Computed values

* NbMoWSe6 (space group Cm): optB88-vdW (remark: doubtful: it includes the strain energy of another functional's geometry) energy of mixing from NbMo2Se6 and NbW2Se6 in the Cm structure -0.822 meV/atom